Q: What does DFT (r2SCAN) give for the (20-1) surface of OsSi2 (C2/m)?
A: The workfunction is 5.2 eV.

Q: What does r2SCAN+rVV10 give for Cs6Ta3Ni3Zn4As10 (P-4m2)?
A: The E_form is -0.5 eV per atom.